First-principles data

ωB97X-D3(BJ) predicts that gaseous PdI⁻ (singlet, anion of: palladium monoiodide) has a zero-point energy of 0.011 eV and a harmonic wavenumber of 179 cm-1.
r²SCAN predicts that an In atom (bonded to 5 O at 2.04 to 2.26 Å) in low-density amorphous InGaZnO₄ (5.24 g/cm³) (defect-free, quenched sample 5) (remark: such values missed their lab check, which had only other elements; a learned potential made the glass) has a quadrupole coupling C_Q of ¹¹⁵In of 269 MHz and a field-gradient asymmetry η of 0.70.
r²SCAN predicts that an O atom (bonded to 2 Ga and 1 Zn; 3.53 Å from the defect) at an O vacancy (charge +2; the missing O was bonded to 1 In and 2 Ga; nearest metals In at 2.2 Å, Ga at 3.0 Å, Ga at 3.0 Å, Zn at 3.1 Å and Ga at 3.4 Å) in amorphous In-Ga-Zn-O (In:Ga:Zn = 1:1:2) (remark: such values missed their lab check; a learned potential made the glass) has a quadrupole coupling C_Q of ¹⁷O of 4.62 MHz and a field-gradient asymmetry η of 0.04.
optB88-vdW//r²SCAN+rVV10 gives aniline adsorbed on 4H-SiC(0001), with one OH on each top Si atom (0.98 nm² cell) (remark: not checked against measurements; on the hexagonally stacked one of this polytype's two terraces) a molecular adsorption energy (negative if bound) of -0.74 eV.
r²SCAN-D4//ωB97X-D3(BJ) predicts that the pre-reactive complex for gas-phase ligand exchange between WOCl₄ and AlH(CH₃)₂ to form WH(O)Cl₃ and Al(CH₃)₂Cl (singlet) (remark: not checked against measurements) has an enthalpy at 298 K relative to the separated reactants of -110.7 kJ/mol.
HISS predicts that an interstitial H₂ molecule in amorphous In-Ga-Zn oxide (In:Ga:Zn = 1:1:4) (remark: a learned potential made the glass; not checked against measurements) has a standard deviation over sites beside voids of the lowest single-hop barrier (charge 0, from H2 to one H on metal and a hydroxyl) of 0.23 eV and a standard deviation over sites beside voids of the lowest single-hop barrier (charge 0, H2 moves to another place) of 0.27 eV.
BEEF-vdW on rev-vdW-DF2 geometries gives an ordered monolayer of the alcohol C18H38O (R-OH → RO* + H*, R = octadecyl, H* on a surface anion) on pristine (-111) facet of monoclinic-phase ZrO₂ (4.51 molecules per nm², 2 per cell) (remark: not checked against measurements; protons moved, so the layer isn't quite the equation's product) a reaction energy per molecule (from the uncoated surface and the gas, negative if favourable) of -1.79 eV.
PBE0-D3(BJ)//ωB97X-D3(BJ) predicts that the gas-phase oxidative addition Ir(acac)(CO) + N2H4 → Ir(acac)(NH2)2(CO) (acac: acetylacetonate) (remark: the same calculation in ωB97M-V missed its lab check on transition metals' reaction enthalpies) has a reaction enthalpy at 298 K of -212.1 kJ/mol.
GGA-PBEsol predicts that a single Mo adatom on monolayer MoS2 (remark: the same calculation in r2SCAN+rVV10 missed its lab check on metal adatoms; functionals disagree on its spin) has an adsorption energy from the free atom (negative if bound) of -1.980 eV.
RPBE + Boltzmann transport gives In₃Pd₂ (space group P-3m1) (remark: the same calculation in r2SCAN missed its lab check) a phonon-limited resistivity at 673 K (along a) of 26.1 μΩ cm, a phonon-limited resistivity at 673 K (along c) of 41.3 μΩ cm and a phonon-limited resistivity at 673 K (averaged over directions) of 29.8 μΩ cm.
transition-state theory on optB88-vdW//r²SCAN+rVV10 gives the reaction [C4H9S]* + MoCl5 → Cl* + [C4H9S]MoCl4 at a full inhibitor layer of butanethiol (bound by BuSH + OH* → C4H9S* + H2O; 5.7 per nm²), less one molecule per cell, on wurtzite CoO(0001) with 5.7 bridging OH per nm² (a model of cobalt's native oxide) (1.40 nm² cell, gas at 10 Pa) (remark: not checked against measurements; in the adsorbed product the ligand only bridges to the surface; other bonds change too; this method nearly closes the oxide's gap; with estimated vibrations) a Arrhenius activation energy of desorption of the gaseous product (400 °C) of 1.31 eV and a log10 of the rate constant of desorption of the gaseous product in s⁻¹ (400 °C) of 9.4.
PBE0-D3(BJ)//ωB97X-D3(BJ) predicts that the gas-phase dissociative electron attachment e⁻ + CH2SH → CH2⁻ + SH (parent molecule: sulfanylmethyl radical) (remark: not checked against measurements) has a thermochemical threshold energy at 0 K of 3.33 eV.
GGA-PBEsol gives La-doped wurtzite Al₀.₇₅Sc₀.₂₅N with La on 8.33% of cation sites ((0001) film at +2% biaxial strain, one quasi-random Al32Sc12La4N48 cell) (remark: the same calculation in r2SCAN+rVV10 missed its lab check) an optical permittivity perpendicular to c of 5.81 and an optical permittivity along c of 6.03.
harmonic transition-state theory on optB88-vdW//rev-vdW-DF2 gives the formation of SiN(C(CH₃)(NCH(CH₃)₂))(CH(CH₃)₂)* and I* from SiIN(C(CH₃)(NCH(CH₃)₂))(CH(CH₃)₂)* on the NiSi(111) surface terminated by Ni and Si atoms (remark: the same calculation in rev-vdW-DF2 missed its lab check on barriers; the surface itself rearranges; the saddle has no imaginary mode on a rigid slab) a log10 of the forward rate constant in s⁻¹ (200 °C) of 12.0, a log10 of the forward rate constant in s⁻¹ (300 °C) of 12.3 and a log10 of the forward rate constant in s⁻¹ (400 °C) of 12.4.
r²SCAN gives Cu at the Σ11 (113)[1-10] symmetric tilt grain boundary in fcc Ir (substituting for Ir 2.3 Å from the boundary plane, one solute atom per 0.86 nm²) (remark: this method missed its lab check) a segregation energy from a substitutional site in bulk Ir (negative if bound) of 0.02 eV.
transition-state theory on PBEsol with r²SCAN+rVV10's prefactor gives a single Cu adatom on bare β-Si3N4(0001) (remark: the same calculation in r2SCAN+rVV10 missed its lab check on barriers; the surface is metastable, as it has a lower form) a rate per path of hopping in the easiest direction (25 °C) of 1.9 s⁻¹, a rate per path of hopping in the easiest direction (100 °C) of 530 s⁻¹, a rate per path of hopping in the easiest direction (250 °C) of 330000 s⁻¹ and a rate per path of hopping in the easiest direction (400 °C) of 1.2e+07 s⁻¹.